Computed values

At the r²SCAN+rVV10 level, the reaction Ru(cymene)(chd) → C16H21Ru* + H* (by C-H scission; Ru(cymene)(chd) = (1,3-cyclohexadiene)(p-cymene)ruthenium) on Cu₂O(100) with bridging OH at an areal density of 5.6/nm², standing in for copper's native oxide (lateral cell area: 1.43 nm²) shows a Bader charge of the reacting Cu atom at the transition state of 0.52 e, a Bader charge of the reacting O atom at the transition state of -1.17 e, a Bader charge of the reacting C atom at the transition state of -0.46 e and a Bader charge of the reacting H atom at the transition state of 0.44 e.
At the r²SCAN+rVV10 level, the reaction B2H6 → H* + B2H5* (dissociative adsorption) on uncovered Cu(111) surface (0.88 nm² slab cell) shows a Bader charge of the reacting Cu atom at the transition state of 0.05 e, a Bader charge of the reacting B atom at the transition state of 1.22 e and a Bader charge of the reacting H atom at the transition state of -0.25 e.
According to r²SCAN+rVV10, the ligand transfer Cl* + HCOOH → HCOO* + HCl, which hands HCOO to a top Cu atom (originally bonded to 4 Cl) on CuCl₂ (001) surface (lateral cell area of 1.67 nm²) (remark: a lower magnetic state may exist; the saddle may be that of another motion) has a Bader charge of the reacting Cu atom at the transition state of 1.06 e, a Bader charge of the reacting Cl atom at the transition state of -0.52 e and a Bader charge of the reacting H atom at the transition state of 0.47 e.